NH/TiN(111) (1 ML, adsorbed at the next-layer N sites), MoOCl4 adsorbed, 0.93 nm² cell by r2SCAN+rVV10 (remark: crowded by its periodic images; the adsorbed molecule is an ion) → shortest Cl–H distance between the molecule and the surface (Cl in the molecule, H in the surface) 2.48 Å, relative lengthening of the molecule's most elongated Mo-Cl bond upon adsorption 3 %, sum of the Bader net atomic charges over the adsorbed molecule -0.84 e
a-Al₂O₃ with an OH site density of 7.2 sites/nm², MoCl5 adsorbed on a full inhibitor layer of FC6H4NH2 (bound by FC6H4NH2 + OH* → C6H5NF* + H2O; 3.6 per nm²), less one molecule per cell,, 1.11 nm² cell by r2SCAN+rVV10 (remark: one patch of a glass that a learned potential made; the slab has a lower form) → shortest Cl–H distance between the molecule and the surface (Cl in the molecule, H in the surface) 2.39 Å, shortest molybdenum–nitrogen distance, from the molecule to an inhibitor 2.37 Å, shortest Cl–Al distance between the molecule and the surface (Cl in the molecule, Al in the surface) 2.38 Å, h(Mo) of the precursor above the uppermost heavy atom of the unperturbed layer -2.3 Å, sum of the Bader net atomic charges over the adsorbed molecule -0.98 e
a-Si₃N₄ surface bearing 4.3 NH₂ groups and 4.3 NH groups per nm², MoCl5 adsorbed on a full inhibitor layer of phenol (bound by phenol → C6H5O* + H*; 1.7 per nm²), less one molecule per cell,, 1.16 nm² cell by r2SCAN+rVV10 (remark: its electronic state is in doubt; one patch of a glass that a learned potential made; the slab has a lower form) → shortest Cl–H distance between the molecule and the surface (Cl in the molecule, H in the surface) 2.35 Å, shortest Mo–N distance between the molecule and the surface (Mo in the molecule, N in the surface) 2.33 Å, h(Mo) of the precursor above the uppermost heavy atom of the unperturbed layer -2.4 Å, sum of the Bader net atomic charges over the adsorbed molecule -0.40 e
a-HfO₂ with an OH site density of 6.7 sites/nm², HfCl4 adsorbed on a full inhibitor layer of imidazole (bound by imidazole + OH* → C3H3N2* + H2O; 3.3 per nm²), 1.19 nm² cell by r2SCAN+rVV10 (remark: one patch of a glass that a learned potential made) → shortest Cl–H distance between the molecule and the surface (Cl in the molecule, H in the surface) 2.35 Å, h(Hf) of the precursor above the uppermost heavy atom of the unperturbed layer -1.3 Å, sum of the Bader net atomic charges over the adsorbed molecule -0.10 e